First-principles data

Q: What does LDA give for orthorhombic Nb2W2Mo(010) surface (Fmm2, orthorhombic) (9.0 Å film)?
A: The electronic DOS in a window of about ±0.2 eV centered on the Fermi energy is 0.795 states/eV per atom.

Q: What does PBEsol+DMFT give for Cu_Ni (site 2 of 3) in tetragonal Ni6Sb (P4/mmm, tetragonal) (1 in 24)?
A: The largest screened d-shell local moment in the paramagnetic phase is 0.324 Bohr magnetons and the largest instantaneous d-electron local moment is 1.034 Bohr magnetons.

Task: estimate the SG4 result for a two-dimensional crystal of monoclinic Sb2STe2 (P2/m, monoclinic) (1 layer).
Answer: computed E_g 0.41 eV

Q: What does HSE06 give for a neutral Sn interstitial in Li2SnGeS4 (Cm) (32-atom cell)?
A: The maximum host-atom displacement is 1.346 Å.

Task: estimate the r²SCAN result for In_Ge (site 3 of 4) in monoclinic SnGe4Si7 (Cm, monoclinic) (1 in 12).
Answer: computed largest gap near E_F 0.221 eV and computed HOMO-LUMO gap 0.000 eV

Q: What does HSE06 give for monoclinic Mg4Ru2IrAu (C2/m, monoclinic) (remark: doubtful: the average over energy may be far from the value at the Fermi level itself, and can even change the other way)?
A: The electronic DOS in a window of about ±0.4 eV centered on the Fermi energy is 0.442 states/eV per atom.

Q: What does PBEsol give for rhombohedral BaHfP2 (R-3m, rhombohedral)?
A: The electronic DOS in a window of about ±0.2 eV centered on the Fermi energy is 0.188 states/eV per atom and the avg. Fermi velocity v_F is 5.657 10⁵ m/s.

Q: What does r²SCAN give for neutral B_i in trigonal Hf5TiC6 (P-3m1, trigonal) (36-atom cell, from the pure elements)?
A: The E_f is 1.44 eV.

Task: estimate the PBEsol result for the (110) surface of Fe3PtNi2 (P4/mmm) (5.5 Å film).
Answer: work function φ 4.97 eV

Q: What does MACE-MPA-0 (machine-learned potential) give for tetragonal MnFe7 (I4/mmm, tetragonal)?
A: The shear modulus (VRH average) is 85.87 GPa, the modulus of elasticity (Hill average) is 217.2 GPa, the C11 is 292.7 GPa, the C12 is 49.51 GPa, the C13 is 120.8 GPa and the C33 is 216.8 GPa.

Task: estimate the r²SCAN result for hexagonal W4C3Si (P6_3/mmc, hexagonal).
Answer: electronic DOS in a window of about ±0.4 eV centered on the Fermi energy 0.552 states/eV per atom

Task: estimate the HISS result for monoclinic GdS2 (P2_1/c, monoclinic).
Answer: computed E_g 0.92 eV

Task: estimate the rev-vdW-DF2 result for monoclinic Ni2AlP(010) surface (P2_1/c, monoclinic) (8.2 Å film).
Answer: electronic DOS in a window of about ±0.2 eV centered on the Fermi energy 0.529 states/eV per atom

Task: estimate the r²SCAN result for neutral v_Au (next to 1 Au, 1 In and 6 Sn) in trigonal PdAu3In3Sn3 (P3m1, trigonal) (30-atom cell).
Answer: average outward displacement of the defect's nearest neighbors -0.122 Å and maximum host-atom displacement 0.183 Å

Task: estimate the PBEsol result for Au substituting for Ir in Y2IrSi (C2) (1 in 7).
Answer: ΔE_sub 0.10 eV

Q: What does HSE06 give for orthorhombic ordered Sc0.75In0.25N(001) surface (Pmmn, orthorhombic) (12.7 Å film)?
A: The IP is 4.70 eV.